With r2SCAN, we obtain for hexagonal Hf6MnAsP [P-6, no. 174] (spins ferromagnetic) a calculated band gap of 0.0 eV. With LDA, we obtain for CdGaAsSe [R3m] (remark: doubtful: the result may owe much to the strain of another method's geometry) a calculated band gap of 0.0 eV. With HSE06, we obtain for weberite-type Gd3NbO7 [C2221, no. 20] a calculated band gap of 4.2 eV. Calculations on monoclinic Co2NiCu2Al5 [Cm, no. 8] (on the lattice of Ru2NiCu2Al5) with HSE06 yield a calculated band gap of 0.0 eV.